## beta-magnesium molybdate (space group #12)
G0W0 from r2SCAN, before the exciton results
computed G0W0 band gap without excitonic effects: 6.45 eV

## SnP₂O₇ (tin(IV) pyrophosphate) (space group #148)
G0W0 from r2SCAN, before the exciton results
computed G0W0 band gap without excitonic effects: 8.02 eV

## Li₂BaSnS₄ (space group #121)
G0W0 from r2SCAN, before the exciton results
computed G0W0 band gap without excitonic effects: 4.34 eV

## CsKO (space group #129)
G0W0 from r2SCAN, before the exciton results
computed G0W0 band gap without excitonic effects: 3.41 eV